At the PBEsol level, interstitial B (B_i) in hexagonal TaSi2 in P6_222, no. 180 (remark: not checked against measurements) shows a formation energy relative to the most stable B site in the extreme Si-rich limit, where a native defect has zero formation energy of 0.53 eV.